crystal, space group, case, functional, remark, result
Al, Fm3̄m, "brittle cleavage along a (111) sheet of Sb solutes occupying Al lattice sites, 3.63 Sb per nm² or 1 per 4 primitive cells of the plane, neutral cell, cut between atomic planes 2.30 Å apart", RPBE on rescaled r2SCAN geometries, not checked against measurements, "change in rigid work of separation per Sb atom relative to the pure crystal -0.74 eV; critical stress σ_c for rigid cleavage, estimated at the r²SCAN peak-stress opening 7.78 GPa; relative shift of the maximum traction from the pure-crystal value, estimated at the opening of maximum traction in r2SCAN -28.0 %"
Fe, Im3̄m, "brittle cleavage along a (110) sheet of Sb solutes occupying Fe lattice sites, 4.55 Sb per nm² or 1 per 4 primitive cells of the plane, neutral cell, cut between atomic planes 1.97 Å apart", RPBE on rescaled PBEsol geometries, not checked against measurements, "change in rigid work of separation per Sb atom relative to the pure crystal -1.62 eV; maximum traction under rigid separation (estimated at the PBEsol peak-traction opening) 24.3 GPa; peak traction change Δσ_max/σ_max,0 relative to the pure crystal (estimated at the PBEsol peak opening) -19.6 %"